Calculated properties

Within TASK, orthorhombic LaPdGa2Si (space group Imm2) is found to have a mean density of states in a window of roughly ±0.2 eV centred on EF of 0.218 states/eV per atom.

Within AM05, tetragonal Ag8Al (space group I4/mmm) is found to have a mean density of states in a window of roughly ±0.2 eV centred on EF of 0.274 states/eV per atom.